{"compound": "Si₃N₄ (amorphous, surface NH₂: 4.3 nm⁻², surface NH: 4.3 nm⁻²)", "system": "band of the antisymmetric N-H stretch of NH2 bonded to Si (the lower in wavenumber of 2 such; one mode per cell) at the reacting site after the step N-H* + SiMe3(NMe2) → N-SiMe3* + HNMe2, cell covering 1.2 square nanometres", "method": "rev-vdW-DF2", "remark": "one small patch, and a learned potential made the glass; the product may have lower forms", "mean length of the bonds involved in the stretch [Å]": 1.025}
{"compound": "α-cristobalite SiO₂(101) with 4.9 OCH₃ per nm²", "system": "etch step (*O)3Si(OCH3) + H2O(g) → (*O)3Si(OH) + CH3OH(g) (H2O replacing OCH3), computational cell spanning 1.63 nm² in the surface plane", "method": "HSE06-D3(BJ)//r²SCAN+rVV10 with a ωB97M-V cluster correction", "remark": "not checked against measurements", "binding energy of the reactant to the surface (negative if bound) [eV]": -0.42, "E(separated products) − E(separated reactants) [eV]": 0.18, "adsorbed product complex energy with respect to the isolated reactants [eV]": -0.19, "E_des of the gaseous product [eV]": 0.37}
{"compound": "Rh2Si", "space_group": "Pnma", "system": "interstitial N", "method": "RPBE", "remark": "not checked against measurements", "formation energy relative to the most stable N site in the extreme Si-rich limit, where a native defect has zero formation energy [eV]": 0.70, "ΔE_f relative to the most stable N site (midpoint chemical potentials) [eV]": 0.05}
{"compound": "zinc-blende SiGe", "system": "Hg at the Si position, an ordered alloy, charge 0, spin 1, about C3v symmetry, nucleus: Si with 4 Ge at 2.36 to 2.41 Å, 2.36 Å from the atom with the most spin, mean of 3 alike", "method": "PBEsol on HSE06 geometries", "remark": "the ground state is unsure", "∫(ρ↑ − ρ↓) dV over the atom's Voronoi cell [electrons]": 0.013}
{"compound": "HfO₂(1̄11) (monoclinic, hydroxylated, 2.3 terminal OH nm⁻² + 2.3 bridging OH nm⁻²)", "system": "surface Hf atom (bonded to 6 O, and to Cl of the adsorbate; 1.8 Å below the adsorbate-free surface's top heavy atom) beside the adsorbed product of the step O-H* + VOCl3 → O-VOCl2* + HCl, adsorbed at a surface density of 0.76 × 10¹⁴ per cm²", "method": "r²SCAN on r²SCAN+rVV10 geometries", "remark": "the product may have lower forms", "net Bader charge of the hafnium atom in the ground state [e]": 2.63, "Bader charge of Hf with the core hole (hole charge included) [e]": 2.77}
{"compound": "gaseous MoH2F4", "system": "name: tetrafluorodihydridomolybdenum", "method": "binary-encounter-Bethe (BEB) theory on G0W0 levels//ωB97X-D3(BJ)", "remark": "not checked against measurements", "peak electron-impact TICS [Å²]": 9.87, "electron kinetic energy at the ionisation cross-section peak (E_peak) [eV]": 108}
{"compound": "clean Ge(100)-p(2×2) with buckled dimers", "system": "band of the rock of CH3 bonded to N (mixed with the antisymmetric N-C stretch of CH3 bonded to N; the 3rd highest in wavenumber of 3 such; 7 modes per cell) at the reacting site after the step Hf(NMe2)4 → Hf(NMe2)3* + NMe2*, cell covering 1.3 square nanometres", "method": "r²SCAN+rVV10", "remark": "not checked against measurements; the product may have lower forms", "absolute IR intensity A per cell (E-field perpendicular to the surface) [km/mol]": 2.7}
{"compound": "HF-modified Si(100) (1.7 HF nm⁻² added to the bare p(2×2) buckled-dimer surface)", "system": "recoil ejection of SiF from the surface, individual trajectory after a 8.453 eV surface-normal kick toward the vacuum on SiF as a whole, linked to the slab by 3 Si–Si bonds, its Si located 1.50 Å below the uppermost atom, 1.18 nm² cell at 0 K", "method": "r²SCAN molecular dynamics", "sum of the sphere-projected local magnetic moments on the SiF at 101.8 fs [μ_B]": 0.15, "sum of the sphere-projected local magnetic moments on the SiF at 127.3 fs [μ_B]": 0.20, "sum of the sphere-projected local magnetic moments on the SiF at 157.3 fs [μ_B]": 0.26}
{"compound": "BN", "space_group": "F-43m", "system": "C on B's site next to S on N's site, charge +1, spin 1/2, about C3v symmetry, nucleus: N with 4 B at 1.53 to 1.58 Å, 4.39 Å from the atom with the most spin, mean of 3 alike", "method": "HSE", "principal component of A(¹⁴N) with the smallest absolute value [MHz]": 3.78, "¹⁴N A-tensor eigenvalue of intermediate magnitude [MHz]": 3.79, "¹⁴N hyperfine A-tensor eigenvalue with the largest absolute value [MHz]": 5.12, "core-polarization contribution to the ¹⁴N isotropic hyperfine coupling constant [MHz]": -0.25}
{"compound": "single Ru atom adsorbed on monolayer 1T-HfSe₂", "method": "transition-state theory on HSE06//r²SCAN+rVV10", "remark": "the same calculation in r2SCAN+rVV10 missed its lab check on barriers; assumes that the spin changes freely along the path; the prefactor is assumed, and may be tenfold off", "hop frequency per pathway in the easiest direction at 25 °C [s⁻¹]": 7.2e-06, "hop frequency per pathway in the easiest direction at 100 °C [s⁻¹]": 0.036, "hop frequency per pathway in the easiest direction at 250 °C [s⁻¹]": 660, "hop frequency per pathway in the easiest direction at 400 °C [s⁻¹]": 160000}
{"compound": "Ce-doped ZnO (P63mc, 2.08% of Zn sites substituted, 8.8×10²⁰ cm⁻³)", "system": "dopants neutral and periodically arranged, cell fixed at undoped r2SCAN, Wyckoff site symmetry m, no SOC", "method": "r²SCAN", "remark": "the same calculation in HSE06 missed its lab check; another form is close in energy, and other methods may prefer it; the relaxation didn't fully converge", "rigid-band blue shift of the absorption edge of the undoped host at the same electron density [eV]": 1.176, "optical effective mass for the same electron doping modeled by a rigid Fermi-level shift in the undoped host [m₀]": 0.437, "unscreened plasma energy of the undoped host in the rigid-band approximation at the same electron concentration [eV]": 1.67}
{"compound": "reaction W((CH3)3CN)2(N(CH3)2)2(g) + 3 SiH2Cl2(g) → WSi2(s) + 2 CH3C(CH2)CH3(g) + 2 CH3NCH2(g) + SiCl2(g) + 4 HCl(g) + 2 NH3(g)", "method": "ωB97M(2) with measured sublimation enthalpies and rev-vdW-DF2's formation energy of the solid", "remark": "the same calculation in ωB97M-V missed its lab check", "ΔH(298 K) of reaction [eV]": 6.11}